{"formula": "the reaction C2H4* → 2 CH2* on Mo(111)", "xc": "harmonic transition-state theory on optB88-vdW//rev-vdW-DF2", "remark": "the same calculation in rev-vdW-DF2 missed its lab check on barriers", "lg(k_fwd/s⁻¹) at 200 °C": 3.4, "lg(k_fwd/s⁻¹) at 300 °C": 5.1, "lg(k_fwd/s⁻¹) at 400 °C": 6.3, "log10 k_b (s⁻¹ per site, unit coverages) at 300 °C": 5.2, "log10 of the reactive sticking coefficient at 300 °C": 0.0}
{"formula": "splitting of SiF2(CH3)2* into co-products SiF2CH3* and CH3* on the (0001) face of ruthenium", "xc": "harmonic transition-state theory on rev-vdW-DF2", "remark": "this method missed its lab check on barriers", "lg(k_fwd/s⁻¹) at 200 °C": 3.1, "lg(k_fwd/s⁻¹) at 300 °C": 4.4, "lg(k_fwd/s⁻¹) at 400 °C": 5.3, "log10 k_b (s⁻¹ per site, unit coverages) at 300 °C": -2.3, "log10 of the reactive sticking coefficient at 300 °C": -8.2}
{"formula": "reaction Rh(cod)(Cp)* → Rh(cyclo[CH2CH2CHCHCH2CHCHCH])(Cp)* + H* on Rh(111) precovered with 5.1 O per nm²", "case": "1.57 nm² cell, cod: 1,5-cyclooctadiene", "xc": "harmonic transition-state theory on RPBE//rev-vdW-DF2", "remark": "may be too fast, as any rise to the separated fragments isn't counted; the reactant is unbound in this method, so this means little", "lg(k_fwd/s⁻¹) at 200 °C": 10.0, "lg(k_fwd/s⁻¹) at 300 °C": 10.6, "lg(k_fwd/s⁻¹) at 400 °C": 11.1}
{"formula": "the reaction ZnCl* → Zn* + Cl* on Cu(111)", "xc": "harmonic transition-state theory on r2SCAN+rVV10//rev-vdW-DF2", "remark": "the same calculation in rev-vdW-DF2 missed its lab check on barriers", "lg(k_fwd/s⁻¹) at 200 °C": 9.7, "lg(k_fwd/s⁻¹) at 300 °C": 10.2, "lg(k_fwd/s⁻¹) at 400 °C": 10.5, "log10 k_b (s⁻¹ per site, unit coverages) at 300 °C": 11.5}
{"formula": "reaction chain-C6* → CCCCC* + C* on Al/Ir-terminated IrAl(110)", "case": "chain-C6: a chain of bare carbon atoms", "xc": "harmonic transition-state theory on RPBE//rev-vdW-DF2", "lg(k_fwd/s⁻¹) at 200 °C": -8.3, "lg(k_fwd/s⁻¹) at 300 °C": -4.6, "lg(k_fwd/s⁻¹) at 400 °C": -2.1, "log10 k_b (s⁻¹ per site, unit coverages) at 300 °C": 3.4}
{"formula": "reaction Sc(cyclo[C(CH2)CHCHCHCH])(MeCp)* → Sc(MeCp)* + cyclo[C(CH2)CHCHCHCH]* on Al/Sc-terminated Al3Sc(111)", "xc": "harmonic transition-state theory on RPBE//rev-vdW-DF2", "remark": "DFT didn't follow the whole path", "lg(k_fwd/s⁻¹) at 200 °C": 5.6, "lg(k_fwd/s⁻¹) at 300 °C": 6.8, "lg(k_fwd/s⁻¹) at 400 °C": 7.7, "log10 k_b (s⁻¹ per site, unit coverages) at 300 °C": 5.2}
{"formula": "reaction Ir(cyclo[CH2CHCHCHCHCH])(MeCp)* → Ir(MeCp)* + cyclo[CH2CHCHCHCHCH]* on Ir(211)", "xc": "harmonic transition-state theory on r2SCAN+rVV10//rev-vdW-DF2", "remark": "the same calculation in rev-vdW-DF2 missed its lab check on barriers; a pose with a barely broken bond is lower; an earlier saddle may be higher", "lg(k_fwd/s⁻¹) at 200 °C": 13.0, "lg(k_fwd/s⁻¹) at 300 °C": 13.1, "lg(k_fwd/s⁻¹) at 400 °C": 13.1}
{"formula": "CH3N* dissociation to CH2N* and H* on Mo/Si-terminated t-MoSi2(110)", "xc": "harmonic transition-state theory on RPBE//rev-vdW-DF2", "lg(k_fwd/s⁻¹) at 200 °C": 4.0, "lg(k_fwd/s⁻¹) at 300 °C": 5.4, "lg(k_fwd/s⁻¹) at 400 °C": 6.4, "log10 k_b (s⁻¹ per site, unit coverages) at 300 °C": 9.2}
{"formula": "surface reaction CHCHCHCHCHCH* → CHCHCHCHCHC* + H* on the Al-terminated γ-TiAl(110) surface", "xc": "harmonic transition-state theory on RPBE//rev-vdW-DF2", "lg(k_fwd/s⁻¹) at 200 °C": 7.7, "lg(k_fwd/s⁻¹) at 300 °C": 8.6, "lg(k_fwd/s⁻¹) at 400 °C": 9.3, "log10 k_b (s⁻¹ per site, unit coverages) at 300 °C": 3.2}
{"formula": "AlH(CH2CHCH2)* dissociation to Al(CH2CHCH2)* + H* on the NiAl(110) surface exposing both Al and Ni", "xc": "harmonic transition-state theory on RPBE//rev-vdW-DF2", "lg(k_fwd/s⁻¹) at 200 °C": 12.5, "lg(k_fwd/s⁻¹) at 300 °C": 12.7, "lg(k_fwd/s⁻¹) at 400 °C": 12.7, "log10 k_b (s⁻¹ per site, unit coverages) at 300 °C": 11.5}